First-principles data

orthorhombic LiAgAl₂Sn₂Se₈ (space group Imm2) was studied in evGW0@PBEsol, where its onset of strong absorption (10 per μm) equals 2.714 eV, its reflectance at 589 nm equals 24.46 %, its refractive index at 589 nm equals 2.910, its extinction coefficient at 589 nm equals 0.349, its refractive index at 193 nm equals 2.125 and its extinction coefficient at 193 nm equals 2.336.
tetragonal SrCaZn₂Cl₈ (space group I4̄) was studied in HSE06, where its onset of strong absorption (10 per μm) equals 6.475 eV, its reflectance at 589 nm equals 7.915 %, its refractive index at 589 nm equals 1.783, its extinction coefficient at 589 nm equals 0.000, its refractive index at 193 nm equals 2.290 and its extinction coefficient at 193 nm equals 0.114.
rhombohedral RbTaF₆ (space group R3̄m) was studied in HSE06, where its onset of strong absorption (10 per μm) equals 8.800 eV, its reflectance at 589 nm equals 2.976 %, its refractive index at 589 nm equals 1.417, its extinction coefficient at 589 nm equals 0.000, its refractive index at 193 nm equals 1.528 and its extinction coefficient at 193 nm equals 0.000.
Within HSE06, Bi3GaS3Te3 (space group Pm) (+1.2% biaxial strain in the (001) plane) is found to have an onset of strong absorption (10 per μm) of 2.107 eV, a reflectance at 589 nm of 43.00 %, a refractive index at 589 nm of 4.762, an extinction coefficient at 589 nm of 0.464, a refractive index at 193 nm of 0.940 and an extinction coefficient at 193 nm of 1.803.
Within mBJ, trigonal SrBi₂O₆ (space group P3̄1m) is found to have an onset of strong absorption (10 per μm) of 3.274 eV, a reflectance at 589 nm of 11.63 %, a refractive index at 589 nm of 2.035, an extinction coefficient at 589 nm of 0.000, a refractive index at 193 nm of 1.935 and an extinction coefficient at 193 nm of 0.658.
Within r2SCAN, hexagonal CaH₂ (starting from the Cmcm structure) is found to have an onset of strong absorption (10 per μm) of 2.988 eV, a reflectance at 589 nm of 16.16 %, a refractive index at 589 nm of 2.345, an extinction coefficient at 589 nm of 0.000, a refractive index at 193 nm of 1.251 and an extinction coefficient at 193 nm of 1.795.
Within HSE06, trigonal Na₂TeF₆ (space group P3̄1m) (P3̄1m ordering, 33% unlike pairs) is found to have an onset of strong absorption (10 per μm) of 3.623 eV, a reflectance at 589 nm of 9.706 %, a refractive index at 589 nm of 1.905, an extinction coefficient at 589 nm of 0.000, a refractive index at 193 nm of 2.361 and an extinction coefficient at 193 nm of 0.248.
Within rSCAN, orthorhombic CsPbBr₃ (space group Pnma) (-2.4% axial strain along [010] at fixed cross-section) is found to have an onset of strong absorption (10 per μm) of 4.167 eV, a reflectance at 589 nm of 12.87 %, a refractive index at 589 nm of 2.119, an extinction coefficient at 589 nm of 0.000, a refractive index at 193 nm of 1.296 and an extinction coefficient at 193 nm of 1.480.
CoPS (space group Pmn21) was studied in PBE0, where its onset of strong absorption (10 per μm) equals 2.724 eV, its reflectance at 589 nm equals 36.02 %, its refractive index at 589 nm equals 4.003, its extinction coefficient at 589 nm equals 0.000, its refractive index at 193 nm equals 2.376 and its extinction coefficient at 193 nm equals 2.292.
coesite (SiO2) (space group C2/c) was studied in HSE06, where its onset of strong absorption (10 per μm) equals 9.377 eV, its reflectance at 589 nm equals 4.621 %, its refractive index at 589 nm equals 1.548, its extinction coefficient at 589 nm equals 0.000, its refractive index at 193 nm equals 1.647 and its extinction coefficient at 193 nm equals 0.000. In experiments on it, the refractive index is 1.52 (moganite, at 589 nm, mean index).
Within HSE06, tetragonal VSn₂O₆ (space group P4₂/mnm) (remark: not the ground state) is found to have an onset of strong absorption (10 per μm) of 4.813 eV, a reflectance at 589 nm of 12.69 %, a refractive index at 589 nm of 2.107, an extinction coefficient at 589 nm of 0.000, a refractive index at 193 nm of 1.900 and an extinction coefficient at 193 nm of 0.926.
Within r2SCAN, trigonal CaAg₂S₂ (space group P3̄m1) is found to have an onset of strong absorption (10 per μm) of 3.252 eV, a reflectance at 589 nm of 21.60 %, a refractive index at 589 nm of 2.714, an extinction coefficient at 589 nm of 0.232, a refractive index at 193 nm of 2.127 and an extinction coefficient at 193 nm of 1.686.
triclinic Cs₂AlGaC₄O₁₂ (space group P1̄) was studied in HSE06, where its onset of strong absorption (10 per μm) equals 7.157 eV, its reflectance at 589 nm equals 5.545 %, its refractive index at 589 nm equals 1.616, its extinction coefficient at 589 nm equals 0.000, its refractive index at 193 nm equals 1.851 and its extinction coefficient at 193 nm equals 0.009.
Within DD-RSH-CAM, α-SnSe (space group Pnma) (+1.2% shear strain between [100] and [010]) is found to have an onset of strong absorption (10 per μm) of 1.618 eV, a reflectance at 589 nm of 47.56 %, a refractive index at 589 nm of 4.910, an extinction coefficient at 589 nm of 1.588, a refractive index at 193 nm of 1.015 and an extinction coefficient at 193 nm of 2.335. In experiments on unstrained SnSe (Pnma), the refractive index is 3.8 (at 589 nm).
Within HSE06, MgTe (space group P63/mmc) (at 4 GPa) is found to have an onset of strong absorption (10 per μm) of 4.020 eV, a reflectance at 589 nm of 19.05 %, a refractive index at 589 nm of 2.549, an extinction coefficient at 589 nm of 0.001, a refractive index at 193 nm of 2.269 and an extinction coefficient at 193 nm of 2.518.
Ba3Al2O6 (space group I4/mmm) was studied in HSE06, where its onset of strong absorption (10 per μm) equals 5.453 eV, its reflectance at 589 nm equals 9.768 %, its refractive index at 589 nm equals 1.909, its extinction coefficient at 589 nm equals 0.000, its refractive index at 193 nm equals 2.184 and its extinction coefficient at 193 nm equals 0.240. Experimentally, Ba3Al2O6 (Pa-3) has a refractive index of 1.735 (at 589 nm).
beta-MoSi₂ (space group P6₂22) was studied in TPSS, where its onset of strong absorption (10 per μm) equals 1.228 eV, its reflectance at 589 nm equals 55.48 %, its refractive index at 589 nm equals 5.112, its extinction coefficient at 589 nm equals 2.928, its refractive index at 193 nm equals 2.147 and its extinction coefficient at 193 nm equals 3.667. Experimentally, MoSi2 (C11b, I4/mmm) has a refractive index of 3.684 (single crystal, at 400 nm, in the basal plane, ellipsometry).
Within r2SCAN, trigonal SrCu₂GeSe₄ (space group P3₂21) (with the lattice vectors of SrCu₂GeS₄) is found to have an onset of strong absorption (10 per μm) of 2.048 eV, a reflectance at 589 nm of 33.91 %, a refractive index at 589 nm of 3.691, an extinction coefficient at 589 nm of 0.577, a refractive index at 193 nm of 2.135 and an extinction coefficient at 193 nm of 1.792.
Within r²SCANh, orthorhombic Cd₃PbS₃Se (space group Amm2) is found to have an onset of strong absorption (10 per μm) of 2.998 eV, a reflectance at 589 nm of 21.02 %, a refractive index at 589 nm of 2.694, an extinction coefficient at 589 nm of 0.000, a refractive index at 193 nm of 2.211 and an extinction coefficient at 193 nm of 2.129.
monoclinic AuCl₃ (space group P2₁/c) (ε_biax = +0.75% in the (001) plane) was studied in revPBE0, where its onset of strong absorption (10 per μm) equals 3.528 eV, its reflectance at 589 nm equals 13.67 %, its refractive index at 589 nm equals 2.173, its extinction coefficient at 589 nm equals 0.000, its refractive index at 193 nm equals 1.532 and its extinction coefficient at 193 nm equals 1.237.
Within MN12-L, CsIF6 (space group R-3m) is found to have an onset of strong absorption (10 per μm) of 4.369 eV, a reflectance at 589 nm of 6.537 %, a refractive index at 589 nm of 1.687, an extinction coefficient at 589 nm of 0.000, a refractive index at 193 nm of 1.559 and an extinction coefficient at 193 nm of 0.004.
β-AgBiSe₂ (pressurized to 6 GPa) was studied in MN12-L, where its onset of strong absorption (10 per μm) equals 1.619 eV, its reflectance at 589 nm equals 57.31 %, its refractive index at 589 nm equals 6.492, its extinction coefficient at 589 nm equals 2.168, its refractive index at 193 nm equals 1.123 and its extinction coefficient at 193 nm equals 1.618.
orthorhombic ScCuO₃ (space group Pbcm) was studied in PBEsol, where its onset of strong absorption (10 per μm) equals 1.464 eV, its reflectance at 589 nm equals 42.86 %, its refractive index at 589 nm equals 2.813, its extinction coefficient at 589 nm equals 2.270, its refractive index at 193 nm equals 2.328 and its extinction coefficient at 193 nm equals 1.348.
Within rVV10, CH6N3O4Re (space group P-1) is found to have an onset of strong absorption (10 per μm) of 4.045 eV, a reflectance at 589 nm of 11.78 %, a refractive index at 589 nm of 2.045, an extinction coefficient at 589 nm of 0.000, a refractive index at 193 nm of 1.676 and an extinction coefficient at 193 nm of 1.040.